MgBeF4 (Cmcm) by PBE0 → enthalpy of formation -3.52 eV atom⁻¹
LiAgF₆ (Fm3̄m, No. 225) by PBE → enthalpy of formation -1.27 eV atom⁻¹
Rb₂HgBr₄ (P2₁/m, No. 11) by r²SCAN+rVV10 → enthalpy of formation -1.38 eV atom⁻¹
GdTiO₃ (Pnma, No. 62) by r²SCAN+U → enthalpy of formation -3.55 eV atom⁻¹